Relaxed structures from a DFT study of the reaction Co(acac)3* → Co(acac)2* + acac* on Si-terminated CoSi2(111) precovered with 4.0 Si per nm²

They can include metastable forms and reference structures, such as a clean host or a free molecule. Learned potentials proposed many of the starting structures, and made any amorphous part.

A slab (Co48Si102), relaxed in rev-vdW-DF2 with the first 72 atoms held:
150
Lattice="13.1029 0 0 -6.5515 11.3475 0 0 0 32.5" pbc="T T F"
Si 4.368 0 6
Si 10.919 0 6
Si 1.092 1.891 6
Si 7.643 1.891 6
Si -2.184 3.783 6
Si 4.368 3.783 6
Si 1.092 5.674 6
Si 7.643 5.674 6
Si -2.184 7.565 6
Si 4.368 7.565 6
Si -5.46 9.456 6
Si 1.092 9.456 6
Co 2.184 0 6.772
Co 8.735 0 6.772
Co -1.092 1.891 6.772
Co 5.46 1.891 6.772
Co 2.184 3.783 6.772
Co 8.735 3.783 6.772
Co -1.092 5.674 6.772
Co 5.459 5.674 6.772
Co -4.368 7.565 6.772
Co 2.184 7.565 6.772
Co -1.092 9.456 6.772
Co 5.459 9.456 6.772
Si 0 0 7.544
Si 6.551 0 7.544
Si 3.276 1.891 7.544
Si 9.827 1.891 7.544
Si 0 3.783 7.544
Si 6.551 3.783 7.544
Si -3.276 5.674 7.544
Si 3.276 5.674 7.544
Si 0 7.565 7.544
Si 6.551 7.565 7.544
Si -3.276 9.456 7.544
Si 3.276 9.456 7.544
Si 2.184 0 9.088
Si 8.735 0 9.088
Si -1.092 1.891 9.088
Si 5.46 1.891 9.088
Si 2.184 3.783 9.088
Si 8.735 3.783 9.088
Si -1.092 5.674 9.088
Si 5.459 5.674 9.088
Si -4.368 7.565 9.088
Si 2.184 7.565 9.088
Si -1.092 9.456 9.088
Si 5.459 9.456 9.088
Co 0 0 9.861
Co 6.551 0 9.861
Co 3.276 1.891 9.861
Co 9.827 1.891 9.861
Co 0 3.783 9.861
Co 6.551 3.783 9.861
Co -3.276 5.674 9.861
Co 3.276 5.674 9.861
Co 0 7.565 9.861
Co 6.551 7.565 9.861
Co -3.276 9.456 9.861
Co 3.276 9.456 9.861
Si 4.368 0 10.633
Si 10.919 0 10.633
Si 1.092 1.891 10.633
Si 7.643 1.891 10.633
Si -2.184 3.783 10.633
Si 4.368 3.783 10.633
Si 1.092 5.674 10.633
Si 7.643 5.674 10.633
Si -2.184 7.565 10.633
Si 4.368 7.565 10.633
Si -5.46 9.456 10.633
Si 1.092 9.456 10.633
Si 6.568 0.029 12.184
Si 3.276 1.897 12.177
Si 9.828 1.91 12.177
Si -0.018 3.796 12.181
Si 6.568 3.792 12.177
Si -3.275 5.675 12.173
Si 3.25 5.678 12.188
Si -0.012 7.561 12.178
Si 6.572 7.556 12.181
Si -3.273 9.443 12.178
Si 3.281 9.459 12.177
Si -6.534 11.327 12.188
Co 4.366 0.01 12.917
Co 10.918 0.002 12.92
Co 1.094 1.901 12.92
Co 4.37 3.783 12.92
Co 4.375 7.571 12.92
Co 1.101 9.46 12.917
Co 7.663 1.924 12.988
Co 10.905 3.804 12.966
Co 1.059 5.679 12.986
Co 7.67 5.673 12.967
Co -2.193 7.548 12.96
Co -5.439 9.43 12.986
Si -1.088 9.463 13.646
Si 8.745 0.013 13.698
Si -1.092 1.894 13.655
Si 5.466 1.907 13.697
Si 2.174 3.788 13.693
Si 5.462 5.675 13.655
Si 2.178 7.571 13.691
Si 5.469 9.45 13.694
Si -4.36 11.346 13.691
Si 8.747 3.802 13.81
Si -1.114 5.678 13.801
Si -4.353 7.548 13.802
Si 4.391 0.049 15.217
Si 1.124 1.857 15.219
Si 4.321 3.783 15.218
Si 4.323 7.575 15.219
Si 1.123 9.501 15.217
Si 4.392 11.307 15.217
Si 7.672 1.941 15.315
Si -2.172 3.761 15.273
Si 1.036 5.678 15.318
Si 7.619 5.676 15.273
Si -2.166 7.593 15.268
Si -5.427 9.409 15.319
Co -1.058 1.842 15.915
Co 5.4 5.678 15.915
Co -1.058 9.514 15.902
Co 8.76 0.016 15.999
Co 5.461 1.921 15.998
Co 2.163 3.776 15.995
Co 2.165 7.582 15.991
Co 5.465 9.435 15.995
Co -4.343 11.339 15.989
Co 8.759 3.825 16.205
Co -1.146 5.678 16.194
Co -4.335 7.52 16.196
Si 6.568 0.028 16.631
Si 3.251 5.681 16.628
Si -6.532 11.33 16.628
Si 9.905 1.808 16.723
Si 3.278 1.898 16.66
Si 0.034 3.684 16.718
Si 6.442 3.808 16.722
Si 6.447 7.546 16.72
Si 0.038 7.677 16.714
Si -3.198 9.543 16.713
Si 3.281 9.462 16.66
Si 9.827 5.671 16.834
Si 9.792 3.332 18.467
Si -1.22 4.542 18.472
Si 7.808 4.46 18.481
Si -1.226 6.822 18.457
Si 7.827 6.875 18.457
Si -3.313 8.037 18.473
